Calculated properties

low-density amorphous InGaZnO4 (5.24 g/cm³), Zn atom (bonded to 3 O; 3.58 Å from the defect) at interstitial H (charge -1; as a hydroxyl; nearest metals Ga at 2.5 Å, Ga at 2.7 Å, In at 2.7 Å, Ga at 3.3 Å and Zn at 3.3 Å) by DFT (r2SCAN) (remark: not checked against measurements; a learned potential made the glass; metals trap two of the electrons, and in HSE06 such forms are almost never as stable as charge +1; includes a lasting rearrangement of the glass; without the cell's charged background, about 0.2 eV higher per unit of positive charge; with the core hole its sign may differ) -> initial-state zinc 1s core-electron binding energy minus its mean value in the film without defects 0.63 eV, Zn 1s binding energy shift without final-state effects, relative to the same atom in the absence of the defect -0.16 eV
an isolated pair of neutral B and Si atoms, lowest electronic state found, spin-unrestricted by scalar-relativistic r2SCAN (remark: spin-contaminated, so the true ground state's may differ) -> excess of α over β electrons at an interatomic distance of 1.3 Å 1, excess of α over β electrons at an interatomic distance of 1.4 Å 1
planar fault with fault vector ≈ [0.35 -0.38 0.46] obtained by relaxing the 1/2[1 -1 1](2 3 1) APB in CsCl-type NiAl by DFT (r2SCAN) (remark: not checked against measurements; it slid to another displacement vector as it relaxed) -> antiphase boundary energy γ_APB 0.783 J/m2
one Mg atom on free-standing monolayer h-BN with a single B vacancy whose 3 rim atoms are replaced by O by RPBE on r2SCAN+rVV10 geometries (remark: the same calculation in r2SCAN+rVV10 missed its lab check) -> binding energy at the most stable site, relative to the free atom (positive = bound) -0.09 eV, energy of the transition state for crossing the sheet, with the free atom as zero 2.86 eV, energy of the most strongly bound site measured from the adatom state on the pristine sheet 0.03 eV, energy relative to an adatom on the pristine sheet at the transition state for passing through 2.80 eV